Crystal & Symmetry & System & Functional & Lithium vacancy migration energy Em (machine-learning interatomic potential) [eV] & Em(V_Li) for 3D percolation (MLIP) [eV] \\
\hline
Li₅O₂(OH) & P2₁/m & ion: Li, by: vacancy & the learned potential PET-MAD (on structures that it relaxed and DFT didn't) & 0.35 & 0.92 \\